Computed values

compound, space group, functional, result
As2 Ba1 Se6 Te2, "P-1, No. 2", DFT (PBEsol), lattice constant a 5.481 Å; unit-cell parameter b 7.171 Å; unit-cell parameter c 8.623 Å
Nb1 Rh2 Ru4 Ta1, "Pmm2, No. 25", r2SCAN meta-GGA, D(E) averaged from about 0.4 eV below to about 0.4 eV above EF 0.906 states/eV per atom